Computed values

crystal & space group & system & method & remark & migration barrier for diffusion within the (001) plane (without zero-point energy) [eV] & migration barrier for diffusion within the (001) plane (with zero-point energy) [eV] \\
\hline
Al$_3$Ru$_2$ & I4/mmm & B hopping between interstitial positions & DFT (r2SCAN) & not checked against measurements & 1.83 & 1.79 \\